When GaCu2AuS4 (#121) (biaxially strained by +2% in the (001) plane) is calculated with AM05, the calculated electronic band gap is 0.00 eV.
When AlGa5N3As3 (#156) (biaxially strained by -2.4% in the (0001) plane) is calculated with HSE, the density of states within about 0.4 eV of the Fermi energy is 0.077 states/eV per atom.